- Sc2Rh3In2 in R-3m: DFT (r2SCAN) C_abs/V of a small sphere in water (400–700 nm) 18 μm²/μm³, C_abs/V of a small sphere in water (700–1350 nm) 6.6 μm²/μm³
- Mg2PdAu4 in I4/mmm: DFT (r2SCAN) C_abs/V of a small sphere in water (400–700 nm) 22 μm²/μm³, C_abs/V of a small sphere in water (700–1350 nm) 3.3 μm²/μm³